| formula | space group | system | functional | result |
|---|---|---|---|---|
| LaRhPF | P4/nmm, tetragonal | La_Rh^{0} defect, 32 atoms per supercell | DFT-PBEsol | density of states within about 0.4 eV of the Fermi level 0.454 states/eV per atom |
| CaPd3Au2 | P6/mmm, hexagonal | Sr_Ca defect, sublattice concentration 1/6 | DFT-r2SCAN | density of states within about 0.4 eV of the Fermi level 0.515 states/eV per atom |
| Cs2AgPbBr5Cl | I4mm, tetragonal | - | DFT-PBEsol | density of states within about 0.4 eV of the Fermi level 0.173 states/eV per atom; highest zone-centre vibration of the computed cell 209.5 cm⁻¹; energy of mixing from Cs2AgPbCl6 and Cs2AgPbBr6 in the I4/m structure 2.092 meV/atom |
| RuPt8 | I4/mmm, tetragonal | Pd_Pt defect (next to 10 Pt and 2 Ru), sublattice concentration 1/24 | r²SCAN+SOC | density of states within about 0.4 eV of the Fermi level 1.379 states/eV per atom |
| SrHgSn | Cmc21, orthorhombic | Vac_Hg^{0} defect, 24 atoms per supercell | DFT-r2SCAN | density of states within about 0.4 eV of the Fermi level 0.319 states/eV per atom |
| Zr3Co | Cmcm, orthorhombic | - | DFT (LDA) | density of states within about 0.4 eV of the Fermi level 1.204 states/eV per atom |
| YFe4As2 | P42/mnm | - | HISS | density of states within about 0.4 eV of the Fermi level 0.213 states/eV per atom; spin polarisation near the Fermi level -51.57 %; largest spin moment on one atom 2.921 μB |
| Ta5Nb5W2 | C2/m | Zr substituting for Ta (next to 6 Nb, 6 Ta and 2 W), 1 in 15 | HISS | density of states within about 0.4 eV of the Fermi level 0.924 states/eV per atom |